We ran DD-r²SCAN on an Y$_{\mathrm{Al}}$-H$_{\mathrm{i}}$ pair in AlN (aluminum nitride) (most stable geometry for each charge state) (remark: not checked against measurements) and found that its lowest principal value of the elastic dipole (positive if it expands the crystal) (charge -1, Fermi level at the valence band top) is 14.8 eV, its middle principal value of the elastic dipole (positive if it expands the crystal) (charge -1, Fermi level at the valence band top) is 23.5 eV and its highest principal value of the elastic dipole (positive if it expands the crystal) (charge -1, Fermi level at the valence band top) is 30.5 eV. We ran DFT-HSE06 on a vacancy of Si in diamond cubic Si [Fd-3m] (in its lowest form at each charge) (remark: the spin is unsure) and found that its lowest principal value of the elastic dipole (positive if it expands the crystal) (charge 0) is -21.3 eV, its middle principal value of the elastic dipole (positive if it expands the crystal) (charge 0) is -21.3 eV and its highest principal value of the elastic dipole (positive if it expands the crystal) (charge 0) is -0.2 eV. We ran DFT-HSE06 on a N$_{\mathrm{O}}$-V$_{\mathrm{O}}$ pair in InGaZnO$_{4}$ (indium gallium zinc oxide) [#10] (ordered cation arrangement, most stable geometry at each charge q) (remark: not checked against measurements) and found that its lowest principal value of the elastic dipole (positive if it expands the crystal) (charge +1, Fermi level at the valence band top) is 1.1 eV, its middle principal value of the elastic dipole (positive if it expands the crystal) (charge +1, Fermi level at the valence band top) is 2.1 eV and its highest principal value of the elastic dipole (positive if it expands the crystal) (charge +1, Fermi level at the valence band top) is 8.5 eV. When a W$_{\mathrm{Al}}$ center in C16 CuAl$_{2}$ is calculated with DFT-PBEsol (remark: not checked against measurements), the lowest principal value of the elastic dipole (positive if it expands the crystal) is -4.2 eV, the middle principal value of the elastic dipole (positive if it expands the crystal) is -2.0 eV and the highest principal value of the elastic dipole (positive if it expands the crystal) is -1.0 eV. When a B$_{\mathrm{C}}$-O$_{\mathrm{C}}$ pair in zinc-blende SiC (most stable geometry for each charge state) is calculated with DD-r²SCAN (remark: not checked against measurements), the lowest principal value of the elastic dipole (positive if it expands the crystal) (charge +1, Fermi level at the valence band top) is 2.9 eV, the middle principal value of the elastic dipole (positive if it expands the crystal) (charge +1, Fermi level at the valence band top) is 3.8 eV and the highest principal value of the elastic dipole (positive if it expands the crystal) (charge +1, Fermi level at the valence band top) is 9.5 eV. When a Ga$_{\mathrm{Hf}}$-V$_{\mathrm{O}}$ pair in HfZrO$_{4}$ (hafnium zirconium oxide) [#7] (ordered alloy, ground-state structure in each charge state) is calculated with DFT-HSE06 (remark: the supercell may bias an open shell's anisotropy; not checked against measurements), the lowest principal value of the elastic dipole (positive if it expands the crystal) (charge +2, Fermi level at the valence band top) is -8.7 eV, the middle principal value of the elastic dipole (positive if it expands the crystal) (charge +2, Fermi level at the valence band top) is -2.0 eV and the highest principal value of the elastic dipole (positive if it expands the crystal) (charge +2, Fermi level at the valence band top) is 0.0 eV. When Ge on Ga's site next to a vacancy of Ga in wurtzite GaN [P63mc] (in its lowest form at each charge) is calculated with DFT-HSE06 (remark: not checked against measurements), the lowest principal value of the elastic dipole (positive if it expands the crystal) (charge -1, Fermi level at the valence band top) is 0.1 eV, the middle principal value of the elastic dipole (positive if it expands the crystal) (charge -1, Fermi level at the valence band top) is 2.5 eV and the highest principal value of the elastic dipole (positive if it expands the crystal) (charge -1, Fermi level at the valence band top) is 2.6 eV. We ran DD-r²SCAN on an Ag$_{\mathrm{Zr}}$ center in monoclinic ZrO$_{2}$ (most stable geometry for each charge state) (remark: not checked against measurements) and found that its lowest principal value of the elastic dipole (positive if it expands the crystal) (charge -1, Fermi level at the valence band top) is -1.1 eV, its middle principal value of the elastic dipole (positive if it expands the crystal) (charge -1, Fermi level at the valence band top) is 3.7 eV and its highest principal value of the elastic dipole (positive if it expands the crystal) (charge -1, Fermi level at the valence band top) is 9.8 eV. We ran DFT-HSE06 on an O$_{\mathrm{C}}$ center in C [#227] (most stable geometry for each charge state) (remark: the spin is unsure) and found that its lowest principal value of the elastic dipole (positive if it expands the crystal) (charge 0) is -2.9 eV, its middle principal value of the elastic dipole (positive if it expands the crystal) (charge 0) is 18.1 eV and its highest principal value of the elastic dipole (positive if it expands the crystal) (charge 0) is 21.6 eV. We ran DD-r²SCAN on Si on Ga's site in beta-Ga2O3 [C2/m] (in its lowest form at each charge) (remark: not checked against measurements) and found that its lowest principal value of the elastic dipole (positive if it expands the crystal) (charge +1, Fermi level at the valence band top) is -6.5 eV, its middle principal value of the elastic dipole (positive if it expands the crystal) (charge +1, Fermi level at the valence band top) is -6.3 eV and its highest principal value of the elastic dipole (positive if it expands the crystal) (charge +1, Fermi level at the valence band top) is -4.1 eV. We ran DD-r²SCAN on Mg on Hf's site next to interstitial H in HfO2 [Pca21] (in its lowest form at each charge) (remark: the pair may not be bound; not checked against measurements) and found that its lowest principal value of the elastic dipole (positive if it expands the crystal) (charge -3, Fermi level at the valence band top) is 1.1 eV, its middle principal value of the elastic dipole (positive if it expands the crystal) (charge -3, Fermi level at the valence band top) is 12.9 eV and its highest principal value of the elastic dipole (positive if it expands the crystal) (charge -3, Fermi level at the valence band top) is 16.0 eV. We ran DFT-r2SCAN on a W$_{\mathrm{Al}}$ center in sapphire (Al$_{2}$O$_{3}$) (most stable geometry for each charge state) (remark: the supercell may bias an open shell's anisotropy; not checked against measurements) and found that its lowest principal value of the elastic dipole (positive if it expands the crystal) (charge 0) is 13.8 eV, its middle principal value of the elastic dipole (positive if it expands the crystal) (charge 0) is 16.6 eV and its highest principal value of the elastic dipole (positive if it expands the crystal) (charge 0) is 16.6 eV. We ran DFT-HSE06 on a Zn$_{\mathrm{i}}$ center in alpha-quartz SiO$_{2}$ (at the lowest point of the migration energy curve) (remark: not checked against measurements) and found that its lowest principal value of the elastic dipole (positive if it expands the crystal) (charge +2, Fermi level at the valence band top) is -1.3 eV, its middle principal value of the elastic dipole (positive if it expands the crystal) (charge +2, Fermi level at the valence band top) is -0.1 eV and its highest principal value of the elastic dipole (positive if it expands the crystal) (charge +2, Fermi level at the valence band top) is 3.4 eV. We ran DFT-r2SCAN on interstitial Au in bixbyite In2O3 [Ia-3] (in the lowest form on its migration path) (remark: not checked against measurements) and found that its lowest principal value of the elastic dipole (positive if it expands the crystal) (charge +3, Fermi level at the valence band top) is 16.4 eV, its middle principal value of the elastic dipole (positive if it expands the crystal) (charge +3, Fermi level at the valence band top) is 23.0 eV and its highest principal value of the elastic dipole (positive if it expands the crystal) (charge +3, Fermi level at the valence band top) is 25.6 eV. We ran DD-r²SCAN on a F$_{\mathrm{O}}$-V$_{\mathrm{O}}$ pair in hafnon (HfSiO$_{4}$) (most stable geometry for each charge state) (remark: not checked against measurements) and found that its lowest principal value of the elastic dipole (positive if it expands the crystal) (charge +3, Fermi level at the valence band top) is 1.8 eV, its middle principal value of the elastic dipole (positive if it expands the crystal) (charge +3, Fermi level at the valence band top) is 4.4 eV and its highest principal value of the elastic dipole (positive if it expands the crystal) (charge +3, Fermi level at the valence band top) is 16.4 eV. We ran DD-r²SCAN on a B$_{\mathrm{Si}}$-C$_{\mathrm{Si}}$ pair in beta-Si$_{3}$N$_{4}$ (most stable geometry for each charge state) (remark: the supercell may bias an open shell's anisotropy; not checked against measurements) and found that its lowest principal value of the elastic dipole (positive if it expands the crystal) (charge +1, Fermi level at the valence band top) is -34.3 eV, its middle principal value of the elastic dipole (positive if it expands the crystal) (charge +1, Fermi level at the valence band top) is -15.2 eV and its highest principal value of the elastic dipole (positive if it expands the crystal) (charge +1, Fermi level at the valence band top) is -3.6 eV.